DFT results

ReWSe₃Te [P3m1] was studied in DFT-LDA, where its N(E) within ~0.2 eV of E$_{F}$ equals 0.405 states/eV per atom.